Simulation summary

| compound | symmetry | theory | result | measured |
|---|---|---|---|---|
| In$_{2}$AgSbBr$_{6}$ | Fm-3m, #225 | r2SCAN+rVV10 | density 4.71 g/cc; energy above the convex hull of competing phases 226 meV atom⁻¹; energy of cohesion 2.59 eV/atom | - |
| AlLuGeO$_{5}$ | Pbam, #55 | DFT (r2SCAN) | density 7.14 g/cc; energy above the convex hull of competing phases 12 meV atom⁻¹; energy of cohesion 6.23 eV/atom | - |
| lanthanum yttrium oxide (LaYO$_{3}$) | R3c, #161 | DFT (PBE) | density 5.73 g/cc; energy above the convex hull of competing phases 40 meV atom⁻¹; energy of cohesion 7.02 eV/atom | - |
| CaZrO2 | R-3m | DFT (r2SCAN) | density 5.41 g/cc; energy above the convex hull of competing phases 235 meV atom⁻¹; energy of cohesion 6.20 eV/atom; DOS(E$_{F}$) 0.20 per eV per atom | - |
| CoTiH$_{3}$ | Cmcm, #63 | DFT (r2SCAN) | density 5.33 g/cc; energy of cohesion 3.59 eV/atom; DOS(E$_{F}$) 0.303 per eV per atom | - |
| hafnium disulfide (HfS$_{2}$) | I4/m, #87 | DFT (r2SCAN) | density 5.10 g/cc; energy of cohesion 5.85 eV/atom | HfS2 (P-3m1): density 6.03 g/cm³ |
| LuCI | C2/m, #12 | r2SCAN+rVV10 | density 7.57 g/cc; energy above the convex hull of competing phases 3 meV atom⁻¹; energy of cohesion 5.56 eV/atom; DOS(E$_{F}$) 0.32 per eV per atom | - |
| KAsH$_{2}$ | C2, #5 | DFT (r2SCAN) | density 2.27 g/cc; energy above the convex hull of competing phases -5 meV atom⁻¹; energy of cohesion 2.40 eV/atom | - |